Calculated properties

crystal & system & method & remark & result \\
\hline
β-Si$_3$N$_4$(0001) surface with OH and NH densities of 6.0 and 6.0 nm⁻², respectively & reaction N-H* + Hf(NMe2)4 → N-Hf(NMe2)3* + HNMe2 (Hf(NMe2)4 = tetrakis(dimethylamido)hafnium) at a full inhibitor layer of (dimethylamino)trimethylsilane (bound by SiMe3(NMe2) + H* → SiC3H9* + C2H7N; 2.0 per nm²), 1.50 nm² surface unit cell, gas-phase pressure of 10 Pa & transition-state theory on r2SCAN+rVV10 & not checked against measurements; from a constrained structure, not a true saddle; the final products' energy is unknown; the slab has a lower form; with estimated vibrations & common logarithm of the net per-site reaction rate in s⁻¹ at 150 °C, competition from other reactions ignored -64.7; common logarithm of the net per-site reaction rate in s⁻¹ at 250 °C, competition from other reactions ignored -52.9; common logarithm of the net per-site reaction rate in s⁻¹ at 350 °C, competition from other reactions ignored -44.9 \\
fluorine-functionalized amorphous Al$_2$O$_3$ at a coverage of 7.2 F/nm² & reaction MoO2Cl2 → MoO2Cl* + Cl* at a full inhibitor layer of aniline (bound by aniline → aniline*; 0.9 per nm²), 1.11 nm² surface unit cell, gas-phase pressure of 10 Pa & transition-state theory on optB88-vdW//r2SCAN+rVV10 & not checked against measurements; from a constrained structure, not a true saddle; in the adsorbed product the ligand only bridges to the surface; one patch of a glass that a learned potential made; the constraint may raise the top; the product can fall back, so it assumes a further step that takes 1 s; the slab has a lower form; with estimated vibrations & common logarithm of the net per-site reaction rate in s⁻¹ at 250 °C, competition from other reactions ignored -8.2; common logarithm of the net per-site reaction rate in s⁻¹ at 400 °C, competition from other reactions ignored -9.4; common logarithm of the net per-site reaction rate in s⁻¹ at 550 °C, competition from other reactions ignored -10.0 \\
bare Ru(0001) & reaction [C4H9S]* + HfCl4 → Cl* + [C4H9S]HfCl3 at a full inhibitor layer of butanethiol (bound by BuSH → C4H9S* + ½ H2; 5.7 per nm²), 1.57 nm² cell, gas at 10 Pa & transition-state theory on optB88-vdW//r2SCAN+rVV10 & not checked against measurements; from a constrained structure, not a true saddle; the separated products may be too high; the top may be a constrained point on the way into the layer; with estimated vibrations & common logarithm of the net per-site reaction rate in s⁻¹ at 150 °C, competition from other reactions ignored -23.7; common logarithm of the net per-site reaction rate in s⁻¹ at 250 °C, competition from other reactions ignored -19.2; common logarithm of the net per-site reaction rate in s⁻¹ at 350 °C, competition from other reactions ignored -16.0 \\
clean W(110) & reaction [C2H5O]* + Hf(OtBu)4 → OtBu* + [C2H5O]Hf(OtBu)3 (Hf(OtBu)4 = tetrakis(tert-butoxo)hafnium) at a full inhibitor layer of ethanol (bound by EtOH → C2H5O* + ½ H2; 6.7 per nm²), 1.48 nm² surface unit cell, gas-phase pressure of 10 Pa & transition-state theory on optB88-vdW//r2SCAN+rVV10 & not checked against measurements; from a constrained structure, not a true saddle; the final products' energy is unknown; with estimated vibrations & common logarithm of the net per-site reaction rate in s⁻¹ at 150 °C, competition from other reactions ignored -56.1; common logarithm of the net per-site reaction rate in s⁻¹ at 250 °C, competition from other reactions ignored -46.8; common logarithm of the net per-site reaction rate in s⁻¹ at 350 °C, competition from other reactions ignored -40.4 \\
amorphous Ta$_2$O$_5$ with 4.7×10¹⁴ OH/cm² & reaction C3H9OSi* + H* → C3H10OSi at a full inhibitor layer of (dimethylamino)trimethylsilane (bound by SiMe3(NMe2) + H* → SiC3H9* + C2H7N; 3.9 per nm²), 1.27 nm² supercell & transition-state theory on HSE06-D3(BJ)//r2SCAN+rVV10 & r2SCAN+rVV10 missed its lab check on layers' densities and losses; one patch of a glass that a learned potential made; the loss may only thin the layer; the slab has a lower form & common logarithm of the net per-site reaction rate in s⁻¹ at 150 °C, competition from other reactions ignored -1.2; common logarithm of the net per-site reaction rate in s⁻¹ at 250 °C, competition from other reactions ignored 1.5; common logarithm of the net per-site reaction rate in s⁻¹ at 350 °C, competition from other reactions ignored 3.3; common logarithm of the net per-site reaction rate in s⁻¹ at 450 °C, competition from other reactions ignored 4.6 \\
amorphous TiO$_2$ with 4.1×10¹⁴ OH/cm² & reaction O-H* + MoCp2H2 → O-MoH(C5H5)2* + H2 (MoCp2H2 = bis(cyclopentadienyl)dihydridomolybdenum), 1.46 nm² surface unit cell, gas-phase pressure of 10 Pa & transition-state theory on optB88-vdW//r2SCAN+rVV10 & r2SCAN+rVV10 missed its lab check on sticking probabilities; one patch of a glass that a learned potential made & common logarithm of the net per-site reaction rate in s⁻¹ at 150 °C, competition from other reactions ignored -0.6; common logarithm of the net per-site reaction rate in s⁻¹ at 250 °C, competition from other reactions ignored 1.9; common logarithm of the net per-site reaction rate in s⁻¹ at 350 °C, competition from other reactions ignored 2.1; common logarithm of the net per-site reaction rate in s⁻¹ at 450 °C, competition from other reactions ignored 1.9 \\
amorphous SiO2 with 4.1 OH per nm² & reaction O-H* + AlMe2(OiPr) → O-AlMe2* + iPrOH (AlMe2(OiPr) = isopropoxodimethylaluminium), 1.45 nm² cell, gas at 10 Pa & transition-state theory on ωB97M-V//r2SCAN+rVV10 & r2SCAN+rVV10 missed its lab check on sticking probabilities; an upper limit; no saddle was found; one patch of a glass that a learned potential made; the slab has a lower form & common logarithm of the net per-site reaction rate in s⁻¹ at 150 °C, competition from other reactions ignored 4.4; common logarithm of the net per-site reaction rate in s⁻¹ at 250 °C, competition from other reactions ignored 4.3; common logarithm of the net per-site reaction rate in s⁻¹ at 350 °C, competition from other reactions ignored 4.3; common logarithm of the net per-site reaction rate in s⁻¹ at 450 °C, competition from other reactions ignored 4.3 \\
clean TiN(100) surface & reaction RuO4 → RuO3* + O* at a full inhibitor layer of 1,3-dimethylimidazol-2-ylidene (bound by IMe → C5H7N2* + ½ H2; 3.4 per nm²), less one molecule per cell,, 1.78 nm² surface unit cell, gas-phase pressure of 10 Pa & transition-state theory on rev-vdW-DF2//r2SCAN+rVV10 & not checked against measurements; from a constrained structure, not a true saddle; its electronic state is in doubt; other bonds change too; with estimated vibrations & common logarithm of the net per-site reaction rate in s⁻¹ at 150 °C, competition from other reactions ignored 4.3; common logarithm of the net per-site reaction rate in s⁻¹ at 250 °C, competition from other reactions ignored 4.3; common logarithm of the net per-site reaction rate in s⁻¹ at 350 °C, competition from other reactions ignored 4.2 \\